Computed values

* cubic NiSi₆₄(100) slab (P4̄3m, #215), NiSi₈ termination above 8 Si, from the bulk band edges: r²SCAN EA 4.38 eV
* monoclinic ZrCu₂Na₂S₄(201̄) slab (C2/m, #12), Cu termination above Na, from the bulk band edges: HSE06 EA 3.72 eV